Computed values

r2SCAN on r2SCAN+rVV10 geometries predicts that one NO molecule in densified a-SiO2 (at one cell's bottleneck, in a ring of 8 Si and 8 O atoms, centred 1.93 Å from the nearest atom of the undisturbed glass, closest contact O to O 2.39 Å) (remark: not checked against measurements; the glass is a bond-switching model; the search can miss sites where the gas takes an electron or reacts) has an activation energy for permeation, from the gas phase to the top of the easiest path through the glass of 1.18 eV and a percolation barrier for diffusion through the glass, measured from the deepest site of 1.28 eV.
PBE0-D3(BJ) on r2SCAN+rVV10 geometries gives one CO molecule in OSG (SiCOH) with a Si-CH2-Si to Si-O-Si ratio of 1:3 (Si32C16O48H32 cell) (at one cell's bottleneck, in a ring of 8 Si, 2 C and 6 O atoms, centred 1.32 Å from the nearest atom of the undisturbed glass, closest contact O to H 2.35 Å) (remark: not checked against measurements; the glass is a bond-switching model; the top is approximate, as no saddle converged) an activation energy for permeation, from the gas phase to the top of the easiest path through the glass of 0.51 eV and a percolation barrier for diffusion through the glass, measured from the deepest site of 0.83 eV.
PBE0-D3(BJ) on r2SCAN+rVV10 geometries predicts that one HF molecule in a-SiC:H with 42 at.% H (modeled as Si40C44H60) (at one cell's bottleneck, in a ring of 12 Si and 12 C atoms, centred 1.52 Å from the nearest atom of the undisturbed glass, closest contact H to H 1.15 Å) (remark: not checked against measurements; the glass is a bond-switching model) has an activation energy for permeation, from the gas phase to the top of the easiest path through the glass of 0.77 eV and a percolation barrier for diffusion through the glass, measured from the deepest site of 1.02 eV.
r2SCAN on r2SCAN+rVV10 geometries gives one He atom in Si28B6P4O75 model of BPSG with three B and two P for every 14 Si (at one cell's bottleneck, in a ring of 5 Si, 1 B, 1 P and 7 O atoms, centred 2.23 Å from the nearest atom of the undisturbed glass, closest contact He to B 2.41 Å) (remark: not checked against measurements; the glass is a bond-switching model) an activation energy for permeation, from the gas phase to the top of the easiest path through the glass of 0.19 eV and a percolation barrier for diffusion through the glass, measured from the deepest site of 0.20 eV.
PBE0-D3(BJ) on r2SCAN+rVV10 geometries gives one CO2 molecule in OSG (SiCOH) with two methyl groups per three Si atoms (modeled as Si27C18O45H54) (remark: not checked against measurements; the glass is a bond-switching model; in some cells one of the path's saddles is unconfirmed, so the barrier may be too low, or a lower path may be missing, or what the saddle joins is unconfirmed, or the top is approximate, as no saddle converged) a median permeation barrier over 5 cells (highest point on the lowest-barrier path through the glass, relative to the free gas) of 0.05 eV and a median diffusion activation energy ED (5 cells, maximum along the most favourable pathway through the glass, measured from the most stable site) of 0.37 eV.
rev-vdW-DF2 on r2SCAN+rVV10 geometries predicts that one Ne atom in SiBCN glass (H atomic fraction 8%, model stoichiometry Si28B24N54C8H10) (remark: not checked against measurements; the glass is a bond-switching model; in some cells the top is approximate, as no saddle converged) has a median permeation barrier over 5 cells (highest point on the lowest-barrier path through the glass, relative to the free gas) of 0.54 eV and a median diffusion activation energy ED (5 cells, maximum along the most favourable pathway through the glass, measured from the most stable site) of 0.66 eV.
rev-vdW-DF2 on r2SCAN+rVV10 geometries gives one H2 molecule in amorphous phosphosilicate with a 1:8 phosphorus-to-silicon atom ratio (represented by Si32P4O74) (at one cell's bottleneck, in a ring of 6 Si and 6 O atoms, centred 2.15 Å from the nearest atom of the undisturbed glass, closest contact H to O 2.25 Å) (remark: not checked against measurements; the glass is a bond-switching model) an activation energy for permeation, from the gas phase to the top of the easiest path through the glass of 0.50 eV and a percolation barrier for diffusion through the glass, measured from the deepest site of 0.63 eV.
rev-vdW-DF2 on r2SCAN+rVV10 geometries gives one Ar atom in hydrogenated amorphous silicon carbonitride (a-SiCN:H, 39 at.% H, Si36N22C28H54 cell) (at one cell's bottleneck, in a ring of 13 Si, 10 C and 3 N atoms, centred 1.73 Å from the nearest atom of the undisturbed glass, closest contact Ar to H 2.40 Å) (remark: not checked against measurements; the glass is a bond-switching model; the top is approximate, as no saddle converged) an activation energy for permeation, from the gas phase to the top of the easiest path through the glass of 0.73 eV and a percolation barrier for diffusion through the glass, measured from the deepest site of 0.94 eV.
rev-vdW-DF2 on r2SCAN+rVV10 geometries predicts that one HF molecule in amorphous SiO2 network averaging 1/6 OH group per Si atom (model stoichiometry Si36O75H6) (remark: not checked against measurements; the glass is a bond-switching model; in some cells a lower path may be missing) has a median permeation barrier over 5 cells (highest point on the lowest-barrier path through the glass, relative to the free gas) of 0.15 eV and a median diffusion activation energy ED (5 cells, maximum along the most favourable pathway through the glass, measured from the most stable site) of 0.71 eV.
r2SCAN+rVV10 gives one Kr atom in fluorine-doped silicate glass (SiOF) with 7 at% F (Si36F8O68 supercell) (remark: not checked against measurements; the glass is a bond-switching model) a median permeation barrier over 5 cells (highest point on the lowest-barrier path through the glass, relative to the free gas) of 0.92 eV, a ZPVE-corrected permeation energy barrier (top of the easiest percolation path through the glass, free gas taken as zero, median over 5 cells) of 0.93 eV, a median diffusion activation energy ED (5 cells, maximum along the most favourable pathway through the glass, measured from the most stable site) of 1.20 eV and a diffusion barrier including zero-point energy, from the lowest-energy site to the top of the easiest path through the glass (median over 5 cells) of 1.21 eV.
PBE0-D3(BJ) on r2SCAN+rVV10 geometries gives one CO molecule in vitreous Si4O5N2 (at one cell's bottleneck, in a ring of 6 Si, 1 N and 5 O atoms, centred 1.98 Å from the nearest atom of the undisturbed glass, closest contact C to O 2.39 Å) (remark: not checked against measurements; a learned potential made the glass; for the intact gas, which may also react with the glass) an activation energy for permeation, from the gas phase to the top of the easiest path through the glass of 1.64 eV.
PBE0-D3(BJ) on r2SCAN+rVV10 geometries gives one HF molecule in amorphous SiOCN with 11% H (modelled as Si40O40N18C10H14) (at one cell's bottleneck, centred 2.55 Å from the nearest atom of the undisturbed glass, closest contact H to O 2.33 Å) (remark: not checked against measurements; the glass is a bond-switching model; for the intact gas, which may also react with the glass) an activation energy for permeation, from the gas phase to the top of the easiest path through the glass of -0.32 eV and a percolation barrier for diffusion through the glass, measured from the deepest site of 0.36 eV.